Simulation summary

With r2SCAN, from the optical spectrum, we obtain for NbNi4Zn [F-43m, no. 216] a plasma energy of the free electrons of 3.23 eV. With r2SCAN, we obtain for the (10-14) surface plane of sodium bismuth sulfide (NaBiS2) [R-3m, no. 166] a surface energy of 0.28 J/m². With r2SCAN, we obtain for ScNb7Ni2 [P4/mmm, no. 123] a magnetic moment of 0.00 μB per atom. With r2SCAN+U, we obtain for TiW18O38 [C2/m] a formation energy of -2.04 eV per atom. Calculations on Pt5Se4 [P21/c, no. 14] with r2SCAN yield a bulk modulus of 144 GPa. With HSE06+D3, we obtain for AgMg2GaSe4 [Pmn21, no. 31] a calculated band gap of 2.70 eV. With r2SCAN's bands fitted to HSE06's (with spin-orbit coupling), we obtain for AuAlSnTe4 [I-4, no. 82] (temperature: 600, bands: hse06, carriers: holes, doping: 19) a band gap of the bands used, in HSE06 with spin-orbit coupling of 0.54 eV. With r2SCAN, we obtain for the (010) surface of Cs2Rb8Cr11Te16 [Cm] a surface energy of 0.11 J/m². Calculations on AgScS2 [R3m, no. 160] with r2SCAN+rVV10 yield a calculated least direct gap of 2.22 eV. With r2SCAN, we obtain for the (103) surface of Pb2FeOsO6 [I4mm] (remark: may be polar) a surface energy of 1.12 J/m². Calculations on gadolinium metaborate (GdB3O6) [P21/c, no. 14] with r2SCAN yield a largest atomic moment of 6.86 μB, a magnetisation of 0.00 T and a lead of parallel spins over the best other order of -1.3 meV per magnetic atom. Calculations on Mn2HfO6 [P-31m, no. 162] with r2SCAN+U yield a shear modulus of 126 GPa and a Young's modulus of 320 GPa.